Simulation summary

Compound & Space group & System & Functional & Calculated band gap E$_{g}$ [eV] \\
\hline
Nb$_{3}$Pt$_{2}$ & I4/mmm & - & HSE06 & 0.00 \\
HfSnPt$_{2}$Se$_{8}$ & P2/m & +1.5% equibiaxial strain in (001), other strain components zero & HSE06 & 0.78 \\
V$_{4}$Mo$_{3}$Co & P4/mmm & - & optB86b-vdW+SOC & 0.00 \\
CsLiZnF6 & P-31c & on the lattice of CsLiHgF6 & HSE06 & 0.00 \\
Hf$_{3}$Co$_{2}$Ga$_{3}$ & P$\bar{6}$2m & - & r2SCAN & 0.00 \\
BaAg$_{2}$Ga$_{3}$ & P6/mmm & - & HSE06 & 0.00 \\
SnSi$_{4}$O$_{9}$ & C2 & - & MGGAC & 3.60 \\
Zr$_{4}$GaSiC$_{2}$ & P$\bar{6}$m2 & - & r2SCAN & 0.00 \\